Task: estimate the r2SCAN result for RbSrPd4 (100) (space group F-43m, cubic).
Answer: electron work function 2.40 eV

Q: What does r2SCAN give for SrAuPb (110) (space group F-43m, cubic) (another cut)?
A: The electron work function is 3.06 eV.

Task: estimate the PBE result for BaAlSi (001) (space group P4/nmm, tetragonal).
Answer: electron work function 2.21 eV

Task: estimate the r2SCAN result for RaNi2As2 (102) (space group I4/mmm, tetragonal) (no spin).
Answer: electron work function 3.63 eV

Q: What does PBE give for O3-NaTiO2 (10-14)?
A: The electron work function is 1.81 eV.

Task: estimate the r2SCAN+rVV10 result for CrB-type ZrSi (131).
Answer: electron work function 3.48 eV

Task: estimate the PBE result for the (111) surface of CrB-type YSi (space group Cmcm).
Answer: electron work function 3.60 eV

Task: estimate the r2SCAN result for IrPtGe (010) (space group Pnma, orthorhombic).
Answer: electron work function 4.97 eV

Q: What does PBE give for NaCu2Se2 (103) (space group I4/mmm, tetragonal)?
A: The electron work function is 4.81 eV.

Task: estimate the r2SCAN+rVV10 result for the (10-14) surface of TlSn2As2 (space group R-3m).
Answer: electron work function 4.48 eV

Task: estimate the r2SCAN+rVV10 result for CuZn3Po4 (100) (space group P-43m, cubic).
Answer: electron work function 5.17 eV

Task: estimate the r2SCAN result for B1 ThAs (100).
Answer: electron work function 3.05 eV

Task: estimate the PBE result for RbTh3As4 (0001) (space group R-3m, rhombohedral).
Answer: electron work function 1.12 eV

Task: estimate the PBE result for the (10-10) surface of LaYRu3Ir (space group P-3m1).
Answer: electron work function 2.90 eV

Task: estimate the r2SCAN result for HfBe (130) (space group Cmcm, orthorhombic).
Answer: electron work function 4.19 eV

Task: estimate the r2SCAN result for the (103) surface of TbCo2Si2 (space group I4/mmm) (no spin).
Answer: electron work function 4.12 eV

Q: What does r2SCAN give for Ba2Rh3Ga (10-11) (space group R-3m, rhombohedral)?
A: The electron work function is 2.15 eV.

Q: What does r2SCAN give for ScW2 (111) (space group Fd-3m, cubic)?
A: The electron work function is 2.96 eV.

Q: What does r2SCAN give for Sc3CoC4 (112) (space group Immm, orthorhombic) (no spin)?
A: The electron work function is 3.31 eV.

Q: What does r2SCAN give for the (10-13) surface of HfPt3 (space group P63/mmc)?
A: The electron work function is 4.75 eV.

Q: What does r2SCAN+rVV10 give for the (100) surface of LaAuSb2 (space group P4/nmm)?
A: The electron work function is 3.84 eV.

Q: What does r2SCAN+rVV10 give for ScPSe (001) (space group P4/nmm, tetragonal)?
A: The electron work function is 6.15 eV.

Q: What does PBE give for the (001) surface of LaRhSi (space group P4/nmm)?
A: The electron work function is 2.29 eV.

Task: estimate the PBE result for LuGa (111) (space group Cmcm, orthorhombic).
Answer: electron work function 3.88 eV